Formula, Space group, Case, Functional, Result
Ta2AgLaO7, "I-4m2, no. 119", -1% [110] uniaxial strain, PBEsol, average transverse strain 0.371 %
ordered Al0.5In0.5N, "P2/m, no. 10", "P2/m configuration, 67% heteroatomic pairs", PBEsol, energy measured from that of the Pm ordering with an unlike-pair fraction of 44% 112.8 meV atom⁻¹